Computed values

## AlCl3, free-standing 2D crystal, isotropic in-plane strain of +2%
DFT (PBEsol) results
energy relative to the unstrained cell: 4.993 meV/atom
mean in-plane stress, positive in tension: 1.006 N/m